Simulation summary

* ordered In0.375Ga0.625As (space group Amm2), neutral gallium-site vacancy (site 1 of 3), supercell size: 32 atoms: PBEsol calculated E_gap (HOMO-LUMO) 0.000 eV